First-principles data

r2SCAN+rVV10 gives WMo3Te2Se4S2 (#156) a N_5d(EF) of W in states/(eV·W atom) of 0.079, a N_4d(EF) of Mo in states/(eV·Mo atom) of 0.062, a N_5s(EF) of Te in states/(eV·Te atom) of 0.00, a N_5p(EF) of Te in states/(eV·Te atom) of 0.21, a N_4p(EF) of Se in states/(eV·Se atom) of 0.00 and a N_3p(EF) of S in states/(eV·S atom) of 0.011. r2SCAN+U gives spinel mercury chromite an E_form of -1.8 eV atom⁻¹.